Zr2Al2O7 with an amorphous structure, one Kr atom, at rest in the lowest-energy site of one cell, centered 1.96 Å from the nearest atom of the pristine glass, shortest contact Kr–O 2.68 Å
functional: r²SCAN+rVV10
remark: a learned potential made the glass; bonds of the glass change
net Bader charge of the krypton atom: -0.01 e
largest single-atom displacement of the glass network: 0.85 Å
host strain energy: 0.78 eV